Simulation summary

With HSE06, we obtain for a (001) slab of monoclinic KAuS3 [C2/c] (10.3 Å film) a surface energy γ of 0.1 J m⁻².